First-principles data

Ca5PdAg4(101) surface in P4/mmm, d_slab = 7.1 Å | HISS | electronic density of states near the Fermi level (within about 0.2 eV): 0.371 states/eV per atom
Sr3PdP4 in Immm, Ca substituting for Sr (8-fold site), 1 in 12 | optB88-vdW | electronic density of states near the Fermi level (within about 0.4 eV): 0.299 states/eV per atom
Sc2Fe3Ir in R-3m, neutral Sc on the Ir site, 24-atom supercell | r²SCAN | electronic density of states near the Fermi level (within about 0.4 eV): 0.576 states/eV per atom | degree of spin polarisation around EF: -21.03 % | cell spin magnetic moment: 21.86 μB | maximum site-projected spin moment: 2.677 μB
AlBN2(100) surface in P-4m2, d_slab = 12.6 Å | TASK | electron affinity χ: 2.0 eV
Ta2WSi2 in P4/mbm | MACE-MPA-0 (machine-learned potential) | heat of formation: -0.5 eV atom⁻¹
α-NaFeO2-type KCeS2, Ba replacing Ce, 1 out of 7 | r²SCAN | cell spin magnetic moment: 5.001 μB | maximum site-projected spin moment: 0.845 μB
Hf4S3Se5 in Pm, neutral Hf vacancy (site 1 of 4), 24-atom cell | HSEsol (remark: doubtful: the cell, or its vacuum, may be too small for this result) | calculated largest gap near EF: 0.921 eV | calculated highest occupied to lowest unoccupied eigenvalue gap: 0.270 eV
MgV2O6(001) surface in C2/c, d_slab = 5.4 Å | SevenNet-l3i5 (machine-learned potential) | surface energy σ: 0.6 J m-2